DFT results

We ran r2SCAN ΔSCF on r2SCAN+rVV10 geometries on a surface Zn atom (bonded to 4 O; 1.2 Å below the adsorbate-free surface's top heavy atom) beside intact adsorbed pyridine on hydroxylated wurtzite ZnO(0001) (5.6 bridging OH/nm²) (θ = 0.92 nm⁻²) (remark: the slab has an unscreened polarization field; the slab's own field lowers the top's lines by roughly 0.2 eV against the substrate's; a bond of the surface opens) and found that its core-level Zn 2p3/2 binding-energy shift (relative to the substrate's own line) is 0.39 eV and its initial-state part of the Zn 2p3/2 shift (relative to the substrate's own line) is 0.13 eV.